ReMo₂WB₈ (#6) by PET-MAD-S 1.6 (machine-learned potential) → volume per atom 9.1 Å3/atom
Be₄CdTe₅ (#119) by GGA-PBEsol → volume per atom 24.2 Å3/atom
Na3Sr3AsPSb (P-6) by MACE-MPA-0+D3(BJ) (machine-learned potential) → volume per atom 26.8 Å3/atom
PtNi3Si4 (P21/m) by r²SCAN → volume per atom 12.7 Å3/atom